First-principles data

Formula	Space group	Method	ΔE_f [eV per atom]
ScCsS2	R-3m	GGA-PBE	-1.70